Computed values

InAlPAs (space group Pmm2) by DFT-r2SCAN -> heat of formation -0.52 eV/atom
ZrNbIr₂ (space group Amm2) by PET-OMat-S (machine-learned potential) -> heat of formation -0.67 eV/atom
6H-CdI₂ (space group P3m1) by SevenNet-l3i5+D3(BJ) (machine-learned potential) -> heat of formation -0.86 eV/atom [observed: CdI2 (CdI2 type, P-3m1): formation enthalpy = -48 kcal/mol (298 K)]
InBN₂ (space group Pmm2) by DFT (LDA) (remark: doubtful: it includes the strain energy of another functional's geometry) -> heat of formation -0.18 eV/atom
Mg3P2 (space group P-3m1) by DFT-PBEsol -> heat of formation -0.65 eV/atom [observed: Mg3P2 (Ia-3): formation enthalpy = -464.6 kJ/mol (298 K, relative to white phosphorus)]
NiNbPAs (space group Pnma) by DFT-PBE -> heat of formation -0.57 eV/atom
Hf₃TiS₅Se₃ (space group P3m1) by rVV10 -> heat of formation -1.47 eV/atom
wurtzite GaN (space group P6₃mc) by MACE-MPA-0+D3(BJ) (machine-learned potential) -> heat of formation -0.64 eV/atom [observed: formation enthalpy = -37.7 kcal/mol (N2 equilibrium pressure)]
Sb₃In₂ (space group P3̄m1) by PET-OMAD-S (machine-learned potential) (remark: doubtful: it relaxed to a cell whose proportions differ from the given one's by over 8%) -> heat of formation 0.06 eV/atom
RuFe₂Pd (space group P4/mmm) by DFT-PBE (remark: not the ground state) -> heat of formation 0.14 eV/atom
InPO₄ (space group I4₁/amd) by MACE-MPA-0+D3(BJ) (machine-learned potential) -> heat of formation -2.21 eV/atom
PtCu₄Al₂ (space group R3m) by PET-OMAD-S (machine-learned potential) -> heat of formation -0.06 eV/atom